We ran r²SCAN on tetragonal MgB₃C in P4/mbm, tetragonal (NSP calculation) and found that its formation enthalpy is 0.02 eV/atom.
When cubic Cs₂CuSbCl₆ in Fm3̄m, cubic is calculated with r2SCAN+rVV10, the formation enthalpy is -1.56 eV/atom.